Y2TiMnSi2 (yttrium titanium manganese silicide) (space group P-4m2) / r2SCAN / nearest-neighbour bond length d(Mn–Si) 2.63 Å / nearest-neighbour bond length d(Ti–Si) 2.63 Å / nearest-neighbour bond length d(Y–Si) 2.97 Å
C15H22O (space group P2_1) / r2SCAN+rVV10 / nearest-neighbour bond length d(C–H) 1.08 Å / nearest-neighbour bond length d(C–O) 1.23 Å / minimum C–C interatomic distance 1.33 Å